Simulation summary

formula & space group & system & method & remark & result \\
\hline
an As vacancy near the interface of pseudomorphic Al0.25Ga0.75As on GaAs(001) & - & 3.5 Å into the GaAs from interface 1, at a site bonded to 4 Ga & HSE06 hybrid DFT & one site in one model; the defect moves or rebonds away from this site; not converged with the cell's size; this method missed its lab check; includes rebonding & mass-weighted distortion ΔQ (-1/-3) 21.5 amu^½ Å \\
zinc-blende GaP & F-43m & Zr on Ga's site, net spin 0 μB at charge +1 and 1 μB at charge 0 & r2SCAN meta-GGA & - & total mass-weighted distortion ΔQ (+1/0) 1.08 amu^½ Å; ΔR$_{max}$ between charge states +1 and 0 0.04 Å \\
HfZrO4 & Pc & Si on Hf's site, net spin 0 μB at charge 0 and 1 μB at charge -1, in a metastable form at charge 0 & HISS & - & total mass-weighted distortion ΔQ (0/-1) 5.30 amu^½ Å; ΔR$_{max}$ between charge states 0 and -1 0.68 Å \\
Ge on Hf's site near the interface of monoclinic HfO2(001) on amorphous SiO2 & - & 0.5 Å into the monoclinic HfO$_{2}$ layer from interface 2, 7-fold coordinated by O & HSE06 hybrid DFT & one site in one model; a metastable level; includes a wider rearrangement of the stack; involves a charge at which the stack's own anions bond to each other; this method missed its lab check; includes rebonding & mass-weighted distortion ΔQ (+2/+1) 12.5 amu^½ Å \\
Si2N2O & Cmc21 & C on N's site, net spin 0 μB at charge +1 and 1 μB at charge 0 & HISS & - & total mass-weighted distortion ΔQ (+1/0) 1.22 amu^½ Å; ΔR$_{max}$ between charge states +1 and 0 0.15 Å \\
alpha-Al$_{2}$O$_{3}$ & - & lanthanum substitutional on aluminum, M$_{tot}$ = 2 μ_B at q = +2, M$_{tot}$ = 1 μ_B at q = +1 & HISS & - & total mass-weighted distortion ΔQ (+2/+1) 2.20 amu^½ Å; ΔR$_{max}$ between charge states +2 and +1 0.21 Å \\
4H-SiC & P63mc & N on C's site next to interstitial N, on the quasi-cubic site of C, net spin 0 μB at charge +2 and 1 μB at charge +1 & HSE06 hybrid DFT & the pair isn't bound at some charges & total mass-weighted distortion ΔQ (+2/+1) 0.84 amu^½ Å; ΔR$_{max}$ between charge states +2 and +1 0.09 Å \\
monoclinic HfO$_{2}$ & P2$_{1}$/c, no. 14 & vacancy-hydrogen pair ($\mathrm{V_{Hf}}$–$\mathrm{H_{i}}$), overall spin moment 0 μB when the defect charge is -1, 1 μB when it is -2, metastable arrangement when it is -2 & HSE06 hybrid DFT & one charge is never the lowest (negative U) & total mass-weighted distortion ΔQ (-1/-2) 6.52 amu^½ Å; ΔR$_{max}$ between charge states -1 and -2 0.80 Å \\